Calculated properties

Calculations on the (001) surface of monoclinic Co2GeSi [#4] (t_film = 4.5 Å) with LAK (remark: doubtful: it includes the strain energy of another functional's geometry) yield a surface energy σ of 1.71 J m⁻². Calculations on the (001) surface of tetragonal WMo2 [#139] (t_film = 14.1 Å) with LDA (remark: doubtful: it includes the strain energy of another functional's geometry) yield a surface energy σ of 3.69 J m⁻². Calculations on the (100) surface of orthorhombic PdNiSi2 [#31] (t_film = 6.8 Å) with PBE yield a surface energy σ of 1.50 J m⁻². Calculations on the (0001) surface of low quartz (silicon dioxide) (t_film = 9.2 Å) with MACE-MPA-0+D3(BJ) (machine-learned potential) yield a surface energy σ of 2.40 J m⁻². As measured, SiO2 (quartz, P3121) has a mean surface energy of 0.78 J/m² (powder). With CHGNet 0.3.0 (machine-learned potential), we obtain for the (001) surface of B20 nickel monosilicide [#198] (t_film = 6.8 Å) a surface energy σ of 0.63 J m⁻². Calculations on the (11-20) surface of trigonal In2NP [#156] (t_film = 7.6 Å) with PBE+D3(BJ) (remark: doubtful: it includes the strain energy of another functional's geometry) yield a surface energy σ of 0.63 J m⁻². With PBEsol, we obtain for the (010) surface of monoclinic PdNiGe2 [#11] (t_film = 5.3 Å) a surface energy σ of 1.45 J m⁻². With WC, we obtain for the (11-20) surface of CuPt-ordered In2SbAs [#160] (t_film = 8.9 Å) a surface energy σ of 0.45 J m⁻². Calculations on the (010) surface of TaWSi4 [Cmmm] (15.9 Å film) with SevenNet-0 (machine-learned potential) yield a surface energy σ of 1.19 J m⁻². With PET-OMat-S (machine-learned potential), we obtain for the (100) surface of tetragonal CeRu2Si2 [#139] (t_film = 8.3 Å) a surface energy σ of 1.97 J m⁻². Calculations on the (10-10) surface of 2H-calcium digermanide (t_film = 10.4 Å) with PBEsol yield a surface energy σ of 0.99 J m⁻². With SevenNet-l3i5 (machine-learned potential), we obtain for the (001) surface of Au3In [Pmmn] (10.3 Å film) a surface energy σ of 0.36 J m⁻². Calculations on the (10-10) surface of hexagonal Mg2PtSi [#194] (t_film = 11.0 Å) with PBE (remark: doubtful: it includes the strain energy of another functional's geometry) yield a surface energy σ of 1.36 J m⁻². Calculations on the (11-20) surface of rhombohedral FePd (iron palladium) [#166] (t_film = 6.7 Å) with PBEsol yield a surface energy σ of 2.05 J m⁻². With PET-OMAD-S (machine-learned potential), we obtain for the (001) surface of MnP-type palladium monogermanide (t_film = 12.4 Å) a surface energy σ of 1.31 J m⁻². Calculations on the (0001) surface of rhombohedral bismuth (t_film = 19.2 Å) with PBEsol (remark: doubtful: it includes the strain energy of another functional's geometry) yield a surface energy σ of 0.28 J m⁻². Measurements on Bi (phase not stated) find a mean surface energy of 0.55 J/m² (523 K, approximate value).